{"formula": "monoclinic HfO2", "sg": "P21/c, No. 14", "case": "point defect Nb_Hf", "xc": "HSE06", "remark": "this method missed its lab check on levels", "0–0 transition energy for hole capture starting from charge state 0 [eV]": 3.75, "dFC (hole capture, initial charge state 0) [eV]": 0.93, "mean phonon energy of the q → q + 1 hole-capture transition with q = 0 [meV]": 80, "HR factor S, lower limit (h⁺ capture, charge state 0)": 11.6, "classical nonradiative hole-trapping barrier (defect charge 0 before capture) [eV]": 2.15, "emission maximum assuming radiative hole capture by a center of charge 0 [eV]": 2.82}
{"formula": "LiNbO3-type LiTaO3", "case": "point defect Y_Li", "xc": "DD-RSH-CAM", "0–0 transition energy for hole capture starting from charge state +1 [eV]": 5.94, "dFC (hole capture, initial charge state +1) [eV]": 0.82, "mean phonon energy of the q → q + 1 hole-capture transition with q = +1 [meV]": 86, "HR factor S, lower limit (h⁺ capture, charge state +1)": 9.5, "classical nonradiative hole-trapping barrier (defect charge +1 before capture) [eV]": 8.05, "emission maximum assuming radiative hole capture by a center of charge +1 [eV]": 5.13}
{"formula": "ZrO2", "sg": "Pca21", "case": "Pb on Zr's site", "xc": "r2SCAN with HSE06 band edges", "0–0 transition energy for hole capture starting from charge state -2 [eV]": 2.82, "dFC (hole capture, initial charge state -2) [eV]": 0.82, "mean phonon energy of the q → q + 1 hole-capture transition with q = -2 [meV]": 62, "HR factor S, lower limit (h⁺ capture, charge state -2)": 13.1, "classical nonradiative hole-trapping barrier (defect charge -2 before capture) [eV]": 1.22, "PL band width W(300 K) for hole capture by the -2 state [eV]": 0.58}
{"formula": "ZnInGaO4", "sg": "R3m, No. 160", "case": "vanadium-for-indium substitution", "xc": "r2SCAN with HSE06 band edges", "remark": "this method missed its lab check on levels", "ZPL energy for electron capture by the +2 charge state [eV]": 1.63, "Franck-Condon shift dFC for capture of an electron by a center of charge +2 [eV]": 0.85, "average vibrational quantum for electron capture by a centre of charge +2 [meV]": 67, "lower limit of the Huang-Rhys parameter for electron capture at q = +2": 12.6, "classical barrier for electron capture by multiphonon emission at a center of charge +2 [eV]": 0.18, "full width at half maximum of the emission band at room temperature for electron capture at charge +2 [eV]": 0.60}
{"formula": "hexagonal BN", "case": "point defect Zr_B", "xc": "HSE06", "remark": "this method missed its lab check on levels", "0–0 transition energy for hole capture starting from charge state 0 [eV]": 3.69, "dFC (hole capture, initial charge state 0) [eV]": 0.55, "mean phonon energy of the q → q + 1 hole-capture transition with q = 0 [meV]": 110, "HR factor S, lower limit (h⁺ capture, charge state 0)": 5.0, "classical nonradiative hole-trapping barrier (defect charge 0 before capture) [eV]": 4.48, "emission maximum assuming radiative hole capture by a center of charge 0 [eV]": 3.14}
{"formula": "In3AlAs4", "sg": "P-43m, No. 215", "case": "point defect H_As, an ordered alloy", "xc": "r2SCAN+rVV10 with HSE06 band edges", "0–0 transition energy for hole capture starting from charge state +1 [eV]": 0.61, "dFC (hole capture, initial charge state +1) [eV]": 0.78, "mean phonon energy of the q → q + 1 hole-capture transition with q = +1 [meV]": 37, "classical nonradiative hole-trapping barrier (defect charge +1 before capture) [eV]": 0.01}
{"formula": "2H-MoS2", "case": "point defect Na_Mo", "xc": "DD-RSH-CAM", "remark": "a lower state may be missing", "0–0 transition energy for hole capture starting from charge state -2 [eV]": 0.89, "dFC (hole capture, initial charge state -2) [eV]": 0.03, "emission maximum assuming radiative hole capture by a center of charge -2 [eV]": 0.86, "PL band width W(300 K) for hole capture by the -2 state [eV]": 0.09}
{"formula": "C", "sg": "Fd-3m, No. 227", "case": "point defect Zn_C", "xc": "DD-RSH-CAM", "0–0 transition energy for hole capture starting from charge state -2 [eV]": 3.20, "dFC (hole capture, initial charge state -2) [eV]": 0.14, "mean phonon energy of the q → q + 1 hole-capture transition with q = -2 [meV]": 127, "HR factor S, lower limit (h⁺ capture, charge state -2)": 1.1, "classical nonradiative hole-trapping barrier (defect charge -2 before capture) [eV]": 16.98, "emission maximum assuming radiative hole capture by a center of charge -2 [eV]": 3.06}
{"formula": "ferroelectric LiNbO3", "sg": "R3c", "case": "Ni on Li's site", "xc": "DD-RSH-CAM", "remark": "this method missed its lab check on levels", "ZPL energy for electron capture by the +2 charge state [eV]": 4.69, "Franck-Condon shift dFC for capture of an electron by a center of charge +2 [eV]": 1.08, "average vibrational quantum for electron capture by a centre of charge +2 [meV]": 79, "lower limit of the Huang-Rhys parameter for electron capture at q = +2": 13.7, "classical barrier for electron capture by multiphonon emission at a center of charge +2 [eV]": 3.02, "PL peak position for radiative electron capture by the +2 charge state [eV]": 3.61}
{"formula": "GaAl7N8", "sg": "Cm, No. 8", "case": "point defect Cr_Al, an ordered alloy, on the 4b site with 4 N neighbours at a mean 1.89 Å", "xc": "r2SCAN with HSE06 band edges", "remark": "this method missed its lab check on levels", "0–0 transition energy for hole capture starting from charge state 0 [eV]": 2.80, "dFC (hole capture, initial charge state 0) [eV]": 0.75, "mean phonon energy of the q → q + 1 hole-capture transition with q = 0 [meV]": 82, "HR factor S, lower limit (h⁺ capture, charge state 0)": 9.3, "classical nonradiative hole-trapping barrier (defect charge 0 before capture) [eV]": 1.38, "PL band width W(300 K) for hole capture by the 0 state [eV]": 0.61}
{"formula": "β-Si3N4", "sg": "P63/m, No. 176", "case": "point defect Re_Si", "xc": "DD-RSH-CAM", "0–0 transition energy for hole capture starting from charge state -1 [eV]": 4.12, "dFC (hole capture, initial charge state -1) [eV]": 0.67, "mean phonon energy of the q → q + 1 hole-capture transition with q = -1 [meV]": 100, "HR factor S, lower limit (h⁺ capture, charge state -1)": 6.6, "classical nonradiative hole-trapping barrier (defect charge -1 before capture) [eV]": 4.49, "emission maximum assuming radiative hole capture by a center of charge -1 [eV]": 3.46}
{"formula": "alpha-quartz GeO2", "sg": "P3121, No. 152", "case": "point defect P_O", "xc": "HSE06", "remark": "not checked against measurements", "0–0 transition energy for hole capture starting from charge state -1 [eV]": 4.36, "dFC (hole capture, initial charge state -1) [eV]": 1.15, "mean phonon energy of the q → q + 1 hole-capture transition with q = -1 [meV]": 53, "HR factor S, lower limit (h⁺ capture, charge state -1)": 21.6, "classical nonradiative hole-trapping barrier (defect charge -1 before capture) [eV]": 2.24, "emission maximum assuming radiative hole capture by a center of charge -1 [eV]": 3.21}
{"formula": "B-Nb2O5", "sg": "C2/c, No. 15", "case": "point defect Ca_Nb", "xc": "HSE06", "remark": "a charge may not be stable", "ZPL energy for electron capture by the -2 charge state [eV]": 2.81, "Franck-Condon shift dFC for capture of an electron by a center of charge -2 [eV]": 1.86, "average vibrational quantum for electron capture by a centre of charge -2 [meV]": 57, "lower limit of the Huang-Rhys parameter for electron capture at q = -2": 32.6, "classical barrier for electron capture by multiphonon emission at a center of charge -2 [eV]": 0.12, "PL peak position for radiative electron capture by the -2 charge state [eV]": 0.95}
{"formula": "GeSi3", "sg": "P-4m2", "case": "Sr on Si's site, an ordered alloy, on the 2g site with 2 Si + 2 Ge neighbours at a mean 2.38 Å", "xc": "r2SCAN with HSE06 band edges", "remark": "a charge may not be stable; this method missed its lab check on levels", "0–0 transition energy for hole capture starting from charge state -1 [eV]": 0.70, "dFC (hole capture, initial charge state -1) [eV]": 0.06, "PL band width W(300 K) for hole capture by the -1 state [eV]": 0.14}
{"formula": "β-Ga2O3", "sg": "C2/m", "case": "W on Ga's site, on the 4i site with 6 O neighbours at a mean 2.00 Å", "xc": "HSE06", "ZPL energy for electron capture by the +3 charge state [eV]": 2.34, "Franck-Condon shift dFC for capture of an electron by a center of charge +3 [eV]": 1.07, "average vibrational quantum for electron capture by a centre of charge +3 [meV]": 82, "lower limit of the Huang-Rhys parameter for electron capture at q = +3": 13.0, "classical barrier for electron capture by multiphonon emission at a center of charge +3 [eV]": 0.38, "PL peak position for radiative electron capture by the +3 charge state [eV]": 1.27}
{"formula": "ZnTe", "sg": "F-43m", "case": "interstitial C", "xc": "HSE06", "remark": "a lower state may be missing; this method missed its lab check on levels", "0–0 transition energy for hole capture starting from charge state -1 [eV]": 1.21, "dFC (hole capture, initial charge state -1) [eV]": 0.41, "mean phonon energy of the q → q + 1 hole-capture transition with q = -1 [meV]": 34, "classical nonradiative hole-trapping barrier (defect charge -1 before capture) [eV]": 0.39, "emission maximum assuming radiative hole capture by a center of charge -1 [eV]": 0.80, "PL band width W(300 K) for hole capture by the -1 state [eV]": 0.37}